Calculated properties

Q: What does transition-state theory on r²SCAN+rVV10 give for the reaction O-H* + Ru(EtCp)2 → O-Ru(EtCp)* + EtCpH (Ru(EtCp)2 = bis(ethylcyclopentadienyl)ruthenium) at a full inhibitor layer of aniline (bound by aniline + OH* → C6H6N* + H2O; 2.7 per nm²) on amorphous MoO₃ with 4.1 × 10¹⁴ OH/cm² (model of Mo native oxide) (1.46 nm² supercell, gas pressure 10 Pa) (remark: not checked against measurements; a higher saddle may lie on the way; a surface atom is drawn up, over an unknown barrier; no saddle was found; one patch of a glass that a learned potential made; the products lie above the transition state; with estimated vibrations)?
A: The log10 of the net rate per site in s⁻¹, ignoring competing reactions (150 °C) is -16.0, the log10 of the net rate per site in s⁻¹, ignoring competing reactions (250 °C) is -12.1 and the log10 of the net rate per site in s⁻¹, ignoring competing reactions (350 °C) is -9.4.

Q: What does transition-state theory on optB88-vdW//r²SCAN+rVV10 give for the reaction Ru(EtCp)2 → Ru(EtCp)* + EtCp* (Ru(EtCp)2 = bis(ethylcyclopentadienyl)ruthenium) at a full inhibitor layer of 1,2-ethanedithiol (bound by ethanedithiol → C2H5S2* + ½ H2; 6.1 per nm²) on pristine Cu(111) (1.48 nm² supercell, gas pressure 10 Pa) (remark: not checked against measurements; a surface atom is drawn up, over an unknown barrier; from a constrained structure, not a true saddle; the final products' energy is unknown; with estimated vibrations)?
A: The log10 of the net rate per site in s⁻¹, ignoring competing reactions (150 °C) is -21.3, the log10 of the net rate per site in s⁻¹, ignoring competing reactions (250 °C) is -17.4 and the log10 of the net rate per site in s⁻¹, ignoring competing reactions (350 °C) is -14.6.

Q: What does transition-state theory on HSE06-D3(BJ)//r²SCAN+rVV10 give for the reaction O-H* + MoCl5 → O-MoCl4* + HCl at a full inhibitor layer of 1,2-ethanedithiol (bound by ethanedithiol + OH* → C2H5S2* + H2O; 2.7 per nm²) on a-Al₂O₃ slab with 7.2 surface OH per nm² (1.11 nm² supercell, gas pressure 10 Pa) (remark: not checked against measurements; an unconfirmed saddle; one patch of a glass that a learned potential made; the separated products may be too high; the slab has a lower form; with estimated vibrations)?
A: The log10 of the net rate per site in s⁻¹, ignoring competing reactions (250 °C) is -6.4, the log10 of the net rate per site in s⁻¹, ignoring competing reactions (400 °C) is -5.5 and the log10 of the net rate per site in s⁻¹, ignoring competing reactions (550 °C) is -4.9.

Task: estimate the transition-state theory on ωB97M-V//r²SCAN+rVV10 result for the reaction O-H* + Hf(NMe2)4 → O-Hf(NMe2)3* + HNMe2 (Hf(NMe2)4 = tetrakis(dimethylamido)hafnium) at a full inhibitor layer of (dimethylamino)dimethyl(3,3,3-trifluoropropyl)silane (bound by SiMe2(C2H4CF3)(NMe2) + H* → SiC5H10F3* + C2H7N; 1.7 per nm²), less one molecule per cell, on a-HfO₂ slab with 6.7 surface OH per nm² (1.19 nm² supercell, gas pressure 10 Pa) (remark: not checked against measurements; from a constrained structure, not a true saddle; one patch of a glass that a learned potential made; the true top may be higher; with estimated vibrations).
Answer: log10 of the net rate per site in s⁻¹, ignoring competing reactions (150 °C) 4.1, log10 of the net rate per site in s⁻¹, ignoring competing reactions (250 °C) 3.7 and log10 of the net rate per site in s⁻¹, ignoring competing reactions (350 °C) 2.2

Task: estimate the transition-state theory on r²SCAN+rVV10 result for the reaction Mo(CO)6 → Mo(CO)5* + CO* at a full inhibitor layer of (dimethylamino)trimethylsilane (bound by SiMe3(NMe2) → SiC5H14N* + ½ H2; 2.0 per nm²) on pristine Mo(110) (1.54 nm² supercell, gas pressure 10 Pa) (remark: not checked against measurements; from a constrained structure, not a true saddle; its electronic state is in doubt; the inhibitors move aside, over an unknown barrier; the rate leaves out the wait in a deeper state, so may be far too fast; the top may be a constrained point on the way into the layer; with estimated vibrations).
Answer: log10 of the net rate per site in s⁻¹, ignoring competing reactions (150 °C) -5.5, log10 of the net rate per site in s⁻¹, ignoring competing reactions (250 °C) -5.1 and log10 of the net rate per site in s⁻¹, ignoring competing reactions (350 °C) -4.7

Task: estimate the transition-state theory on ωB97M-V//r²SCAN+rVV10 result for the reaction O-H* + Ru(EtCp)2 → O-Ru(EtCp)* + EtCpH (Ru(EtCp)2 = bis(ethylcyclopentadienyl)ruthenium) at a full inhibitor layer of tris(dimethylamino)(methyl)silane (bound by SiMe(NMe2)3 + H* → SiC5H15N2* + C2H7N; 1.4 per nm²) on a-SiO₂ slab with 4.1 surface OH per nm² (1.45 nm² supercell, gas pressure 10 Pa) (remark: not checked against measurements; one patch of a glass that a learned potential made; the slab has a lower form; with estimated vibrations).
Answer: log10 of the net rate per site in s⁻¹, ignoring competing reactions (150 °C) -24.4 and log10 of the net rate per site in s⁻¹, ignoring competing reactions (250 °C) -20.4

Task: estimate the transition-state theory on r²SCAN+rVV10 result for the reaction Hf(NMe2)4 → C8H23HfN4* + H* (by C-H scission; Hf(NMe2)4 = tetrakis(dimethylamido)hafnium) at a full inhibitor layer of butanal (bound by butanal → C4H7O* + H*; 3.8 per nm²) on clean C54-TiSi₂(001) (1.57 nm² supercell, gas pressure 10 Pa) (remark: not checked against measurements; a product has no bond to the surface, and might desorb; an unconfirmed saddle; assumes that the H is carried off; the inhibitors move aside, over an unknown barrier; the slab has a lower form; with estimated vibrations).
Answer: log10 of the net rate per site in s⁻¹, ignoring competing reactions (150 °C) -7.9, log10 of the net rate per site in s⁻¹, ignoring competing reactions (250 °C) -7.8 and log10 of the net rate per site in s⁻¹, ignoring competing reactions (350 °C) -7.7

Q: What does transition-state theory on r²SCAN+rVV10 give for the reaction [C7H5O2]* + Ru(tmm)(CO)3 → [C7H5O2]Ru(tmm)(CO)2* + CO (Ru(tmm)(CO)3 = tricarbonyl(trimethylenemethane)ruthenium) at a full inhibitor layer of benzoic acid (bound by PhCOOH → C7H5O2* + ½ H2; 5.6 per nm²), less one molecule per cell, on bare TiN(100) (1.78 nm² cell, gas at 10 Pa) (remark: not checked against measurements; from a constrained structure, not a true saddle; the final products' energy is unknown; with estimated vibrations)?
A: The log10 of the net rate per site in s⁻¹, ignoring competing reactions (150 °C) is -82.1, the log10 of the net rate per site in s⁻¹, ignoring competing reactions (250 °C) is -66.9 and the log10 of the net rate per site in s⁻¹, ignoring competing reactions (350 °C) is -56.5.

Q: What does transition-state theory on optB88-vdW//r²SCAN+rVV10 give for the reaction CHO2* + H2 → HCOOH + H* at a full inhibitor layer of HCOOH (bound by HCOOH → CHO2* + ½ H2; 7.4 per nm²) on bare W(110) (1.48 nm² cell, gas at 10 Pa) (remark: r2SCAN+rVV10 missed its lab check on layers' densities and losses; a higher saddle may lie on the way; the loss may only thin the layer)?
A: The log10 of the net rate per site in s⁻¹, ignoring competing reactions (150 °C) is -16.0, the log10 of the net rate per site in s⁻¹, ignoring competing reactions (250 °C) is -11.5, the log10 of the net rate per site in s⁻¹, ignoring competing reactions (350 °C) is -8.4 and the log10 of the net rate per site in s⁻¹, ignoring competing reactions (450 °C) is -6.3.

Task: estimate the transition-state theory on r²SCAN+rVV10 result for the reaction Ge-H* + MoO2Cl2 → Ge-MoO2Cl* + HCl on Si0.5Ge0.5(100)-(2×1), with one H on each dimer atom (1.22 nm² cell, gas at 10 Pa) (remark: this method missed its lab check on sticking probabilities; one random arrangement of the alloy; with estimated vibrations).
Answer: log10 of the net rate per site in s⁻¹, ignoring competing reactions (150 °C) -8.1, log10 of the net rate per site in s⁻¹, ignoring competing reactions (250 °C) -6.5, log10 of the net rate per site in s⁻¹, ignoring competing reactions (350 °C) -5.4 and log10 of the net rate per site in s⁻¹, ignoring competing reactions (450 °C) -4.6

Task: estimate the transition-state theory on HSE06-D3(BJ)//r²SCAN+rVV10 result for the reaction RuO(μ-O)2* + H2 → RuH(OH)(μ-O)2* on Si(100)-(2×1), with one H on each dimer atom, carrying the product of RuO4 → RuO3* + O* (with further changes of bonds, opening one of the surface's Si-Si bonds, with one of its O inserted into a bond of the surface) (1.18 nm² supercell, gas pressure 10 Pa) (remark: not checked against measurements; its electronic state is in doubt; other bonds change too; the precursor's own reaction is doubtful; the product can fall back, so it assumes a further step that takes 1 s; the reference surface relaxed to a lower form; the surface rearranged as it relaxed).
Answer: log10 of the net rate per site in s⁻¹, ignoring competing reactions (150 °C) -0.6, log10 of the net rate per site in s⁻¹, ignoring competing reactions (250 °C) 2.0, log10 of the net rate per site in s⁻¹, ignoring competing reactions (350 °C) 1.8 and log10 of the net rate per site in s⁻¹, ignoring competing reactions (450 °C) 0.2

Task: estimate the transition-state theory on r²SCAN+rVV10 result for the reaction Mo(NtBu)2(NMe2)* + H2 → MoH(NtBu)(NHtBu)(NMe2)* on Cu2O(100) with 5.6 bridging OH per nm² (a model of copper's native oxide), carrying the product of O-H* + Mo(NtBu)2(NMe2)2 → O-Mo(NtBu)2(NMe2)* + HNMe2 (1.43 nm² supercell, gas pressure 10 Pa) (remark: not checked against measurements; a higher saddle may lie on the way; the product can fall back, so it assumes a further step that takes 1 s; with estimated vibrations).
Answer: log10 of the net rate per site in s⁻¹, ignoring competing reactions (150 °C) -14.2, log10 of the net rate per site in s⁻¹, ignoring competing reactions (250 °C) -13.7, log10 of the net rate per site in s⁻¹, ignoring competing reactions (350 °C) -13.4 and log10 of the net rate per site in s⁻¹, ignoring competing reactions (450 °C) -13.2

Q: What does transition-state theory on rev-vdW-DF2//r²SCAN+rVV10 give for the reaction C2H5O* + H2 → EtOH + H* at a full inhibitor layer of ethanol (bound by EtOH + OH* → C2H5O* + H2O; 4.5 per nm²) on hydroxylated monoclinic ZrO₂(1̄11) facet bearing 4.5 bridging OH groups per square nanometer (1.33 nm² supercell, gas pressure 10 Pa) (remark: r2SCAN+rVV10 missed its lab check on layers' densities and losses)?
A: The log10 of the net rate per site in s⁻¹, ignoring competing reactions (150 °C) is -16.1, the log10 of the net rate per site in s⁻¹, ignoring competing reactions (250 °C) is -11.7, the log10 of the net rate per site in s⁻¹, ignoring competing reactions (350 °C) is -8.8 and the log10 of the net rate per site in s⁻¹, ignoring competing reactions (450 °C) is -6.8.

Task: estimate the transition-state theory on r²SCAN+rVV10 result for the reaction C9H22NO3Si* → C9H20O3Si + NH2* at a full inhibitor layer of (3-aminopropyl)triethoxysilane (bound by APTES → SiC9H22NO3* + H*; 1.7 per nm²) on amorphous Si3N4 with 4.3 NH2 and 4.3 NH per nm² (1.16 nm² cell) (remark: this method missed its lab check on layers' densities and losses; its edge-sharing tetrahedra may be unusually reactive; one patch of a glass that a learned potential made; the slab has a lower form).
Answer: log10 of the net rate per site in s⁻¹, ignoring competing reactions (150 °C) -20.4, log10 of the net rate per site in s⁻¹, ignoring competing reactions (250 °C) -14.1, log10 of the net rate per site in s⁻¹, ignoring competing reactions (350 °C) -9.8 and log10 of the net rate per site in s⁻¹, ignoring competing reactions (450 °C) -6.7

Task: estimate the transition-state theory on r²SCAN+rVV10 result for the reaction Mo(cht)(CO)3 → Mo(cht)(CO)2* + CO (Mo(cht)(CO)3 = tricarbonyl(cycloheptatriene)molybdenum) on OH-covered wurtzite CoO(0001) (5.7 bridging OH/nm²) as a model for the native oxide on Co (1.40 nm² supercell, gas pressure 10 Pa) (remark: this method missed its lab check on sticking probabilities; an approximate top, which may be no true saddle; includes a rearrangement of the surface; the adsorbed molecule has a nearly broken bond; the saddle may be that of another motion).
Answer: log10 of the net rate per site in s⁻¹, ignoring competing reactions (150 °C) -7.9, log10 of the net rate per site in s⁻¹, ignoring competing reactions (250 °C) -5.1, log10 of the net rate per site in s⁻¹, ignoring competing reactions (350 °C) -4.2 and log10 of the net rate per site in s⁻¹, ignoring competing reactions (450 °C) -3.5

Q: What does transition-state theory on r²SCAN+rVV10 give for the reaction Ru(acac)3 → Ru(acac)2* + acac* (Ru(acac)3 = tris(acetylacetonato)ruthenium) at a full inhibitor layer of acetic acid (bound by AcOH → C2H3O2* + ½ H2; 7.6 per nm²) on pristine Ru(0001) (1.57 nm² supercell, gas pressure 10 Pa) (remark: not checked against measurements; a surface atom is drawn up, over an unknown barrier; from a constrained structure, not a true saddle; the final products' energy is unknown; with estimated vibrations)?
A: The log10 of the net rate per site in s⁻¹, ignoring competing reactions (150 °C) is -69.2, the log10 of the net rate per site in s⁻¹, ignoring competing reactions (250 °C) is -57.4 and the log10 of the net rate per site in s⁻¹, ignoring competing reactions (350 °C) is -49.3.

Q: What does transition-state theory on rev-vdW-DF2//r²SCAN+rVV10 give for the reaction Ru(EtCp)(dmpd) → Ru(EtCp)* + dmpd* (Ru(EtCp)(dmpd) = (2,4-dimethylpentadienyl)(ethylcyclopentadienyl)ruthenium) on bare Co(0001) (0.84 nm² cell, gas at 10 Pa) (remark: this method missed its lab check on sticking probabilities; a lower, reacted state exists; crowded by its periodic images; the product can fall back, so it assumes a further step that takes 1 s; with estimated vibrations)?
A: The log10 of the net rate per site in s⁻¹, ignoring competing reactions (150 °C) is 3.8, the log10 of the net rate per site in s⁻¹, ignoring competing reactions (250 °C) is 2.9, the log10 of the net rate per site in s⁻¹, ignoring competing reactions (350 °C) is 1.9 and the log10 of the net rate per site in s⁻¹, ignoring competing reactions (450 °C) is -0.2.

Q: What does transition-state theory on optB88-vdW//r²SCAN+rVV10 give for the reaction HfCl4 → HfCl3* + Cl* at a full inhibitor layer of aniline (bound by aniline → C6H6N* + H*; 3.6 per nm²) on CoSi₂(111) terminating in a Si-Co-Si sandwich layer, without adsorbates (1.10 nm² supercell, gas pressure 10 Pa) (remark: not checked against measurements; from a constrained structure, not a true saddle; the product can fall back, so it assumes a further step that takes 1 s; the top may be a constrained point on the way into the layer; with estimated vibrations)?
A: The log10 of the net rate per site in s⁻¹, ignoring competing reactions (150 °C) is -14.0, the log10 of the net rate per site in s⁻¹, ignoring competing reactions (250 °C) is -13.8 and the log10 of the net rate per site in s⁻¹, ignoring competing reactions (350 °C) is -13.7.

Q: What does transition-state theory on optB88-vdW//r²SCAN+rVV10 give for the reaction MoCl5 → MoCl3* + Cl* + Cl* (in which further bonds part too) on β-Mo₂N-type W₂N(001), tetragonal, bare (1.46 nm² supercell, gas pressure 10 Pa) (remark: r2SCAN+rVV10 missed its lab check on sticking probabilities; its electronic state is in doubt; other bonds change too; the product can fall back, so it assumes a further step that takes 1 s; the slab has a lower form)?
A: The log10 of the net rate per site in s⁻¹, ignoring competing reactions (150 °C) is 4.0, the log10 of the net rate per site in s⁻¹, ignoring competing reactions (250 °C) is 3.6, the log10 of the net rate per site in s⁻¹, ignoring competing reactions (350 °C) is 3.1 and the log10 of the net rate per site in s⁻¹, ignoring competing reactions (450 °C) is 2.8.

Task: estimate the transition-state theory on rev-vdW-DF2//r²SCAN+rVV10 result for the reaction Ru(tmm)(CO)3 → Ru(tmm)(CO)2* + CO (Ru(tmm)(CO)3 = tricarbonyl(trimethylenemethane)ruthenium) at a full inhibitor layer of aniline (bound by aniline + OH* → C6H6N* + H2O; 3.3 per nm²), less one molecule per cell, on hydroxylated (0001) face of hexagonal La₂O₃ at an areal OH density of 10.0 nm⁻² (1.20 nm² supercell, gas pressure 10 Pa) (remark: not checked against measurements; the slab has a lower form; the surface has many forms, and lower ones may exist; with estimated vibrations).
Answer: log10 of the net rate per site in s⁻¹, ignoring competing reactions (150 °C) -17.9, log10 of the net rate per site in s⁻¹, ignoring competing reactions (250 °C) -14.7 and log10 of the net rate per site in s⁻¹, ignoring competing reactions (350 °C) -12.6

Task: estimate the transition-state theory on HSE06-D3(BJ)//r²SCAN+rVV10 result for the reaction PH2(tBu) → PH2* + tBu* (PH2(tBu) = (tert-butyl)phosphine) on clean Ge(100)-p(2×2) with buckled dimers (1.28 nm² supercell, gas pressure 10 Pa) (remark: r2SCAN+rVV10 missed its lab check on sticking probabilities; a higher saddle may lie on the way; a lower path may exist; a structure isn't fully relaxed; an approximate top, which may be no true saddle; the product may have a lower form; with estimated vibrations).
Answer: log10 of the net rate per site in s⁻¹, ignoring competing reactions (150 °C) -12.9, log10 of the net rate per site in s⁻¹, ignoring competing reactions (250 °C) -8.0, log10 of the net rate per site in s⁻¹, ignoring competing reactions (350 °C) -5.0 and log10 of the net rate per site in s⁻¹, ignoring competing reactions (450 °C) -4.0

Q: What does transition-state theory on r²SCAN+rVV10 give for the reaction [C6H6N]* + Ru(EtCp)2 → EtCp* + [C6H6N]Ru(EtCp) (Ru(EtCp)2 = bis(ethylcyclopentadienyl)ruthenium) at a full inhibitor layer of aniline (bound by aniline + OH* → C6H6N* + H2O; 4.9 per nm²) on (0001) facet of wurtzite-type ZnO bearing 5.6 bridging hydroxyl (OH) groups per square nanometer (1.44 nm² supercell, gas pressure 10 Pa) (remark: not checked against measurements; a surface atom is drawn up, over an unknown barrier; from a constrained structure, not a true saddle; the final products' energy is unknown; the polar slab has an unscreened field; with estimated vibrations)?
A: The log10 of the net rate per site in s⁻¹, ignoring competing reactions (150 °C) is -62.0, the log10 of the net rate per site in s⁻¹, ignoring competing reactions (250 °C) is -50.3 and the log10 of the net rate per site in s⁻¹, ignoring competing reactions (350 °C) is -42.3.

Q: What does transition-state theory on optB88-vdW//r²SCAN+rVV10 give for the reaction Ru(C5H5)* + H2 → RuH(C5H5)* + H* (with that H on an atom that held the fragment) on amorphous WO3 with 4.1 OH per nm² (a model of tungsten's native oxide), carrying the product of O-H* + RuCp2 → O-Ru(C5H5)* + CpH (1.46 nm² supercell, gas pressure 10 Pa) (remark: not checked against measurements; one patch of a glass that a learned potential made; the path was followed in a higher electronic state; the precursor's own reaction is doubtful; the product can fall back, so it assumes a further step that takes 1 s)?
A: The log10 of the net rate per site in s⁻¹, ignoring competing reactions (150 °C) is -22.4, the log10 of the net rate per site in s⁻¹, ignoring competing reactions (250 °C) is -20.1, the log10 of the net rate per site in s⁻¹, ignoring competing reactions (350 °C) is -18.6 and the log10 of the net rate per site in s⁻¹, ignoring competing reactions (450 °C) is -17.5.

Q: What does transition-state theory on optB88-vdW//r²SCAN+rVV10 give for the reaction O-[C3H9Si]* + MoCl5 → O-MoCl4* + [C3H9Si]Cl at a full inhibitor layer of (dimethylamino)trimethylsilane (bound by SiMe3(NMe2) + H* → SiC3H9* + C2H7N; 2.3 per nm²) on rutile SnO₂(110) with 4.7 nm⁻² terminal OH and 4.7 nm⁻² bridging OH (1.29 nm² supercell, gas pressure 10 Pa) (remark: not checked against measurements; from a constrained structure, not a true saddle; sensitive to the slab's thickness; the final products' energy is unknown; with estimated vibrations)?
A: The log10 of the net rate per site in s⁻¹, ignoring competing reactions (250 °C) is -27.0, the log10 of the net rate per site in s⁻¹, ignoring competing reactions (400 °C) is -21.0 and the log10 of the net rate per site in s⁻¹, ignoring competing reactions (550 °C) is -17.2.